First-principles data

DFT-HSE06 predicts that iodine substituting for tellurium (next to 3 Mg and 1 Zn) in MgZn$_2$SeTe$_2$ (P3m1, No. 156) (site fraction 1/18) has a calculated max. energy gap near E$_F$ of 1.486 eV and a calculated energy gap between occupied and unoccupied states of 0.000 eV.